First-principles data

CuPt2Co (space group P4/mmm) by PBEsol -> lowest ω_opt(Γ) (< 0 if imaginary) 87.68 cm^-1
Sc2InAlN4 (space group R3m) by r2SCAN -> lowest ω_opt(Γ) (< 0 if imaginary) 115.2 cm^-1, mean high-frequency relative permittivity 7.852, static refractive index n(0) averaged over directions 2.802
Pt6TaSi4 (space group P-6m2) by HSE06 -> lowest ω_opt(Γ) (< 0 if imaginary) 16.83 cm^-1
Cu4YCa (space group F-43m) by MACE-MPA-0 (machine-learned potential) -> lowest ω_opt(Γ) (< 0 if imaginary) 88.85 cm^-1
B2PAs (space group I-42d), uniaxially strained by -4.5% along [110], zero transverse strain by r²SCAN+D3(BJ) -> lowest ω_opt(Γ) (< 0 if imaginary) 224.1 cm^-1
CsFrAt2 (space group P4/mmm), (001) plane strained biaxially by +0.8% by PBEsol -> lowest ω_opt(Γ) (< 0 if imaginary) 29.83 cm^-1, mean high-frequency relative permittivity 3.935, static refractive index n(0) averaged over directions 1.984, birefringence n_∥ − n_⊥ relative to the optic axis 0.000
CaIr2As2 (space group I4/mmm), on the lattice of SrIr2As2 by HSE06 -> lowest ω_opt(Γ) (< 0 if imaginary) 76.37 cm^-1
Rh2W (space group Immm) by PET-OMat-S (machine-learned potential) -> lowest ω_opt(Γ) (< 0 if imaginary) 103.3 cm^-1
ordered Si0.5Ge0.5 (space group Fmmm), under 2 GPa pressure by r2SCAN -> lowest ω_opt(Γ) (< 0 if imaginary) 117.1 cm^-1
Ni5Ta (space group P-62m), uniaxially strained by -3% along [0001] by EAM (force field) -> lowest ω_opt(Γ) (< 0 if imaginary) 143.1 cm^-1
HfCuAs2 (space group R-3m) by SevenNet-l3i5 (machine-learned potential) (remark: doubtful: it relaxed to a cell whose proportions differ from the given one's by over 8%) -> lowest ω_opt(Γ) (< 0 if imaginary) 83.63 cm^-1
CuO (space group P3m1) by PET-OMat-S (machine-learned potential) -> lowest ω_opt(Γ) (< 0 if imaginary) 31.90 cm^-1